compound & space group & system & functional & remark & result \\
\hline
p(2×2)-O/Ir(111) (0.25 ML, fcc hollow) & - & I atom (in I3Ti; bonded to Ti) of reacted TiI4 (split into I3Ti (on Ir and O) and I (on Ir)), coverage 0.98 per nm² & PBEsol ΔSCF on r2SCAN+rVV10 geometries & not checked against measurements; other products may be lower & core-level I 3d5/2 binding-energy shift (relative to I bonded to Ti in gaseous titanium tetraiodide, after adding the adsorbate-free surface's work function) -1.86 eV \\
ferroelectric Pca2_1 ZrO₂(001) film sandwiched between W(110) electrodes under short-circuit conditions & - & 8 cation planes thick, bcc W strained to fit the film, abrupt single-domain model, polarization counted from cubic fluorite, with 1 O added for each outermost cation at its top interface, polarized away from the top interface, planes counted from the interface that the polarization points away from & r2SCAN+rVV10 & not checked against measurements & N(EF) in cation plane 7 0.0082 per eV per cation; N(EF) in cation plane 8 0.20 per eV per cation \\
Hf(NMe2)4 adsorbed on bare IrO2(110) & - & coverage 0.83 per nm², reacted: split into HfC8H23N4 (on Ir and O) and H (on Ir), 1 C-H bond opened & r2SCAN+rVV10 & the thin slab distorts & q_Bader(adsorbate), summed over its original atoms 1.22 e; adsorption-induced work function change -2.00 eV \\
bare GaAs (110) substrate & - & Cl atom (bonded to Cl, and to Ga of the surface) of intact adsorbed Cl2, coverage 0.74 per nm² & PBEsol ΔSCF on r2SCAN+rVV10 geometries & its lab check passed, but had no case like this; at best metastable, as a reacted form is lower; less sure, as electrons probably drifted into a level that the hole pulls down & Cl 2p3/2 core-level binding energy (CLBE, from the surface's pre-adsorption vacuum level, aligned to one measured peak) 203.83 eV \\
substitutional Mn_Ni at the coincidence boundary between NiAl (110) and N-terminated wz-AlN (0001̄) & - & one solute atom per 0.93 nm², matched at 8:11 surface cells, rotated by 12.4°, AlN strained by 3.7% and -2.7% & RPBE & the same calculation in r2SCAN missed its lab check; an idealized interface, with no sites tried inside the AlN; the conductor would break within itself first & change in Griffith work of interfacial separation per solute atom (Rice-Wang, negative if embrittling), solute on the NiAl fracture surface -0.26 eV \\
ordered ZnSe₀.₂₅S₀.₇₅ & #215 & Sn-for-S substitution, an ordered alloy & DFT-HSE06 & - & ZPL position for electron capture by a center of charge +1 1.71 eV; lattice reorganization energy λ (e⁻ capture, initial q = +1) 0.55 eV; average vibrational quantum for electron capture by a centre of charge +1 21 meV; Huang–Rhys factor (lower bound) for electron capture in the +1 charge state 26.5; classical activation energy for non-radiative electron capture by a centre of charge +1 0.60 eV; photoluminescence peak energy for radiative recombination of a conduction-band electron with the defect in charge state +1 1.16 eV \\
H_O in a-InZnO (In:Zn = 1:5) & - & mean over sites & HISS + transition-state theory with r2SCAN prefactors & a learned potential made the glass; not checked against measurements; in r2SCAN it would probably ionise first at some sites & log10 hopping rate [s⁻¹], metal-bound H to OH, lowest-Ea hop, charge state +1, 100 °C -6.3; log10 hopping rate [s⁻¹], metal-bound H to OH, lowest-Ea hop, charge state +1, 250 °C -0.7 \\
c-boron nitride & - & pair made of a C-for-B substitution and an O-for-N substitution, charge +1, spin 1/2, about C3v symmetry, nucleus: B with 1 O at 1.53 Å and 3 N at 1.53 to 1.55 Å, 2.91 Å from the atom with the most spin, mean of 3 alike & PBEsol on HSE06 geometries & - & ¹¹B isotropic HFCC -1.19 MHz; dipolar hyperfine coupling T of ¹¹B (A∥ = a_iso + 2T) 1.06 MHz; ¹¹B nuclear quadrupole coupling eQV_zz/h 1.31 MHz; atomic spin population (Voronoi partitioning) 0.002 electrons \\
gallium phosphide (GaP) & - & interstitial Sb diffusion, path: the lowest for long-range travel, charge +1 & DFT-r2SCAN & a rival form or path lies close; not checked against measurements & migration volume ΔVm = ∂Em/∂P -3.6 Å3; biaxial strain sensitivity of the activation energy for migration, (001) plane, tension positive, signed minimum over orientations 13 meV/%; highest slope of migration energy vs. tensile biaxial strain in the (001) plane among hop orientations 27 meV/%; lowest (signed) strain coefficient of the migration energy among orientations, under uniaxial tension along [110] -76 meV/%; maximum strain derivative of the migration barrier over orientations, uniaxial stress along [110] (tensile strain positive) 89 meV/% \\
splitting of surface-bound WO₂Cl₂ into adsorbed WO₂Cl and one chlorine adatom on the silicon-terminated (112) face of tetragonal WSi₂ precovered with 12.9 oxygen atoms per square nanometer & - & 1.24 nm² cell & optB88-vdW//rev-vdW-DF2 & this method puts whole depositions too far uphill; the surface itself rearranges; an adsorbed state may be short-lived; it may split as it lands; the layer rearranges into a higher form than its reference, and a lower one may exist; may include a further rebuilding of the surface & ΔEr (each adsorbed species calculated separately) -0.92 eV \\
reaction MoF₅* + SiCl₃* → MoF₄* + SiCl₃F* on the Si-terminated Mo₅Si₃(110) surface & - & - & harmonic transition-state theory on r2SCAN+rVV10//rev-vdW-DF2 & the same calculation in rev-vdW-DF2 missed its lab check on barriers; a much lower path may exist; further bonds break past the saddle & log10(kf/s⁻¹) at 200 °C, per site at unit coverages -4.1; log10(kf/s⁻¹) at 300 °C, per site at unit coverages -1.1; log10(kf/s⁻¹) at 400 °C, per site at unit coverages 1.0; lg(k_rev/s⁻¹) at 300 °C, site-normalised, unit coverages 2.4 \\
reaction Ni(dmap)2* → Ni(CH3N(CH3)CHCH(CH3)O)(dmap)* + H* on Ni/Si-terminated NiSi(111) precovered with 2.6 H per nm² & - & 1.54 nm² cell, dmap: 1-dimethylamino-2-propoxide & harmonic transition-state theory on RPBE//rev-vdW-DF2 & may be too fast, as any rise to the separated fragments isn't counted; further bonds break past the saddle & lg(k_fwd/s⁻¹) at 200 °C -8.5; lg(k_fwd/s⁻¹) at 300 °C -4.6; lg(k_fwd/s⁻¹) at 400 °C -1.8; decadic logarithm of the reactive sticking coefficient at 300 °C in the absence of blocking by the layer -6.4 \\